First-principles data

[vdW-DF-C09] ZnCr2S4 (zinc thiochromite) in No. 141, In_Zn, sublattice concentration 1/4 (remark: doubtful: it includes the strain energy of another functional's geometry): substitution energy = 0.81 eV